DFT results

crystal; symmetry; case; functional; result
δ′-NbN; P63/mmc, No. 194; +0.75% uniaxial strain along [1-100]; TPSS; "DOS within ~0.2 eV of E_F 0.203 states/eV per atom; Fermi-surface average of v_F 4.425 10⁵ m/s"
B2 PdIn; -; -0.8% uniaxial strain along [110]; LDA; "DOS within ~0.2 eV of E_F 0.344 states/eV per atom; Fermi-surface average of v_F 10.10 10⁵ m/s; energy difference ΔE with respect to the unstrained lattice 0.194 meV atom⁻¹; tension-positive uniaxial stress -0.694 GPa"